- BaFe<sub>2</sub>P<sub>2</sub>I<sub>2</sub> [No. 71], AFM stacking of FM (100) layers: DFT-PBE (remark: doubtful: it includes the strain energy of another functional's geometry) energy relative to the ferromagnetic start -56.23 meV per Fe atom